DFT results

At the r2SCAN level, intermetallic Sc3Ag2Zn in P-3m1, trigonal shows a plasma energy of 4.21 eV, a square root of the mean-square Fermi velocity of 4.48 ×10⁵ m/s, a product of electrical resistivity ρ and carrier mean free path λ of 13.1 ×10⁻¹⁶ Ω m², a minimum plasma frequency of 3.89 eV, a maximum plasma energy ħω_p of 4.36 eV and a resistivity–mean free path product along the best axis of 12.3 ×10⁻¹⁶ Ω m².
At the r2SCAN+rVV10 level, Cs3TlCl6 in P21/c shows a conduction-band effective mass of 1.80 m_0.